Computed values

Within r2SCAN, BaPt5Ge3 (Cmcm) is found to have an imaginary part of the interband dielectric function at 0.5 eV of 45, an imaginary part of the interband dielectric function at 0.75 eV of 39, an imaginary part of the interband dielectric function at 1 eV of 29, an imaginary part of the interband dielectric function at 1.25 eV of 25, an imaginary part of the interband dielectric function at 1.5 eV of 24 and an imaginary part of the interband dielectric function at 2 eV of 17.
PdCuAl3 (P3m1) was studied in r2SCAN, where its imaginary part of the interband dielectric function at 3 eV equals 16 and its imaginary part of the interband dielectric function at 5 eV equals 6.1.
Within r2SCAN, In8Sn3 (C2/m) is found to have an imaginary part of the interband dielectric function at 0.5 eV of 112, an imaginary part of the interband dielectric function at 0.75 eV of 59, an imaginary part of the interband dielectric function at 1 eV of 45, an imaginary part of the interband dielectric function at 1.25 eV of 38, an imaginary part of the interband dielectric function at 1.5 eV of 38 and an imaginary part of the interband dielectric function at 2 eV of 22.
HfNb2Si (Cmcm) was studied in r2SCAN, where its imaginary part of the interband dielectric function at 3 eV equals 15 and its imaginary part of the interband dielectric function at 5 eV equals 11.
Within r2SCAN, PrAg2In (Fm-3m) is found to have an imaginary part of the interband dielectric function at 3 eV of 13 and an imaginary part of the interband dielectric function at 5 eV of 7.4.
Within r2SCAN+rVV10, Na2CuAuTe2 (P-6m2) is found to have an imaginary part of the interband dielectric function at 3 eV of 6.9 and an imaginary part of the interband dielectric function at 5 eV of 8.1.
Hg2AsF6 (C2/m) was studied in r2SCAN+rVV10, where its imaginary part of the interband dielectric function at 0.5 eV equals 0.00, its imaginary part of the interband dielectric function at 0.75 eV equals 0.00, its imaginary part of the interband dielectric function at 1 eV equals 0.00, its imaginary part of the interband dielectric function at 1.25 eV equals 0.00, its imaginary part of the interband dielectric function at 1.5 eV equals 0.00 and its imaginary part of the interband dielectric function at 2 eV equals 0.00.
Mg7Sb (Fm-3m) was studied in r2SCAN, where its imaginary part of the interband dielectric function at 0.5 eV equals 79, its imaginary part of the interband dielectric function at 0.75 eV equals 65, its imaginary part of the interband dielectric function at 1 eV equals 48, its imaginary part of the interband dielectric function at 1.25 eV equals 40, its imaginary part of the interband dielectric function at 1.5 eV equals 47 and its imaginary part of the interband dielectric function at 2 eV equals 35.
NbCoNiB2 (I-4m2) was studied in r2SCAN, where its imaginary part of the interband dielectric function at 3 eV equals 12 and its imaginary part of the interband dielectric function at 5 eV equals 11.
ZrTa2N4 (Cmcm) was studied in r2SCAN, where its imaginary part of the interband dielectric function at 3 eV equals 3.3 and its imaginary part of the interband dielectric function at 5 eV equals 8.5.
Sc4Ir2Ag (R-3m) was studied in r2SCAN, where its imaginary part of the interband dielectric function at 0.5 eV equals 31, its imaginary part of the interband dielectric function at 0.75 eV equals 27, its imaginary part of the interband dielectric function at 1 eV equals 16, its imaginary part of the interband dielectric function at 1.25 eV equals 21, its imaginary part of the interband dielectric function at 1.5 eV equals 20 and its imaginary part of the interband dielectric function at 2 eV equals 16.
Within r2SCAN, La6Ir2In (C2/m) is found to have an imaginary part of the interband dielectric function at 3 eV of 13 and an imaginary part of the interband dielectric function at 5 eV of 8.1.
La2Sn3Bi3 (Pmmm) was studied in r2SCAN+rVV10, where its imaginary part of the interband dielectric function at 0.5 eV equals 110, its imaginary part of the interband dielectric function at 0.75 eV equals 68, its imaginary part of the interband dielectric function at 1 eV equals 33, its imaginary part of the interband dielectric function at 1.25 eV equals 21, its imaginary part of the interband dielectric function at 1.5 eV equals 20 and its imaginary part of the interband dielectric function at 2 eV equals 22.
Within r2SCAN+rVV10, SrPdBi2 (Cmcm) is found to have an imaginary part of the interband dielectric function at 0.5 eV of 63, an imaginary part of the interband dielectric function at 0.75 eV of 40, an imaginary part of the interband dielectric function at 1 eV of 26, an imaginary part of the interband dielectric function at 1.25 eV of 17, an imaginary part of the interband dielectric function at 1.5 eV of 14 and an imaginary part of the interband dielectric function at 2 eV of 12.
Within r2SCAN, Mg2IrAg (Fm-3m) is found to have an imaginary part of the interband dielectric function at 0.5 eV of 84, an imaginary part of the interband dielectric function at 0.75 eV of 38, an imaginary part of the interband dielectric function at 1 eV of 28, an imaginary part of the interband dielectric function at 1.25 eV of 26, an imaginary part of the interband dielectric function at 1.5 eV of 17 and an imaginary part of the interband dielectric function at 2 eV of 13.
Within r2SCAN, Ag4ZnAl3 (I4/mmm) is found to have an imaginary part of the interband dielectric function at 3 eV of 8.4 and an imaginary part of the interband dielectric function at 5 eV of 3.1.